crystal  system  method  remark  domain-wall motion barrier without the defect, for the same wall area [eV]
proton bound to O at the head-to-tail 90° domain wall on (011) in polar orthorhombic (Pca21) Hf0.5Zr0.5O2  a twin that exchanges b and c, by the operation (a,c,b), cations ordered in planes that alternate along a, charge +1, defect at (0.25, 0.75, 0.75) of the non-polar parent's cell, 3-fold O site, one defect per 75 Å² of wall, wall moving with oxygen staying in its cation tetrahedron  LDA on r2SCAN+rVV10 geometries  not checked against measurements  0.088
a proton bound to N at the 180° domain wall on (21-30) in wurtzite AlN  an IDB* with a kink every 2½ cells, whose step moves those kinks, charge +1, one defect per 123 Å² of wall  PBEsol on r2SCAN+rVV10 geometries  not checked against measurements  1.397
Be substituting for Ga at the 180° domain wall on (21-30) in wurtzite GaN  kinked IDB*, kink spacing 2½ cells, migrating by kink motion, charge state -1, one defect per 87 Å² of wall  LDA on r2SCAN+rVV10 geometries  not checked against measurements  1.146